Computed values

Within r2SCAN on PBEsol geometries, non-crystalline LaSi2 (melt-quench model) (remark: a learned potential made the glass) is found to have an approximate La contribution to the projected density of states at the Fermi level of 62 % and an approximate Si contribution to the projected density of states at the Fermi level of 38 %.
amorphous Ir45Ta30N25 (melt-quenched) was studied in r2SCAN on PBEsol geometries (remark: a learned potential made the glass), where its approximate Ir contribution to the projected density of states at the Fermi level equals 70 %, its approximate Ta contribution to the projected density of states at the Fermi level equals 26 % and its approximate N contribution to the projected density of states at the Fermi level equals 4 %.